DFT results

Within GGA-PBEsol, a (010) slab of W2GeSi3 [Cmmm] (7.9 Å thick film) is found to have an E_surf of 2.38 J/m^2.

The (10-10) surface of TiSiC2 [P63mc] (14.0 Å film) was studied in LDA (remark: doubtful: it includes the strain energy of another functional's geometry), where its E_surf equals 2.34 J/m^2.

Within SCAN, a (110) slab of Li4SrN2 [I41/amd] (4.0 Å thick film) (remark: doubtful: it includes the strain energy of another functional's geometry) is found to have an E_surf of 1.51 J/m^2.

Within PET-MAD-S 1.6 (machine-learned potential), the (11-20) surface of Hg5SSe2Te2 [R3m] (6.8 Å film) is found to have an E_surf of 0.20 J/m^2.

The (110) surface of IrRhAl2 [P4/mmm] (6.3 Å film) was studied in GGA-PBEsol, where its E_surf equals 2.19 J/m^2.

A (11-20) slab of wurtzite CdO (5.5 Å thick film) was studied in GGA-PBEsol, where its E_surf equals 0.87 J/m^2. When CdO (Fm-3m) is measured, the mean surface energy is 0.5 J/m² (rough surface enthalpy from heat of dissolution of powder, heat of solution calorimetry).

Within GGA-PBE, a (001) slab of rocksalt CrTe (8.6 Å thick film) is found to have an E_surf of 0.31 J/m^2.

Within PET-OMat-S (machine-learned potential), the (010) surface of rammelsbergite (NiAs2) [Pnnm] (8.6 Å film) is found to have an E_surf of 0.89 J/m^2.

Within WC, a (100) slab of Co2NiCu [I4/mmm] (6.9 Å thick film) (remark: doubtful: it includes the strain energy of another functional's geometry) is found to have an E_surf of 2.49 J/m^2.

A (001) slab of NiCr2Te4 [C2/m] (17.9 Å thick film) was studied in WC (remark: doubtful: it includes the strain energy of another functional's geometry), where its E_surf equals 1.04 J/m^2.

A (100) slab of PtPdSi2 [Pmn21] (5.4 Å thick film) was studied in r²SCAN (remark: doubtful: it includes the strain energy of another functional's geometry), where its E_surf equals 1.48 J/m^2.

The (110) surface of Cu [Fm-3m] (19.3 Å film) was studied in PBE+D3 (remark: doubtful: it includes the strain energy of another functional's geometry), where its E_surf equals 2.32 J/m^2. As measured, Cu (Fm-3m) has a mean surface energy of 1.67 J/m² (solid-vapour, used for boundary data at 1065 C).

Within GGA-PBE, the (001) surface of GeSiO4 [P21/c] (4.7 Å film) is found to have an E_surf of 1.39 J/m^2.

Within SevenNet-0 (machine-learned potential), a (001) slab of B20 RuGe (9.7 Å thick film) is found to have an E_surf of 1.18 J/m^2.

A (110) slab of HfZrC2 [P4/mmm] (9.2 Å thick film) was studied in rev-vdW-DF2 (remark: doubtful: it includes the strain energy of another functional's geometry), where its E_surf equals 2.01 J/m^2.

Within GGA-PBEsol, a (10-10) slab of TaMo3N4 [P-3m1] (9.9 Å thick film) is found to have an E_surf of 2.32 J/m^2.